{"formula": "Mo(110) (clean) vs. a-SiO2 (4.1 OH nm⁻²)", "case": "initial uptake of tetrakis(dimethylamido)molybdenum with no inhibitor, precursor partial pressure 10 Pa", "xc": "transition-state theory on r2SCAN+rVV10 (no better than guessing on published processes)", "remark": "this method missed its lab check on sticking probabilities; first steps on ideal surfaces, not a film's selectivity; one patch of a glass that a learned potential made; the slab has a lower form; this approach missed its lab check on selectivity; uptake on Mo(110) may be too high; uptake on SiO2 may be too high", "log10 of the uptake rate on Mo(110) over that on SiO2 (150 °C)": 0.0, "log10 of the uptake rate on Mo(110) over that on SiO2 (250 °C)": 0.0, "log10 of the uptake rate on Mo(110) over that on SiO2 (350 °C)": 0.0}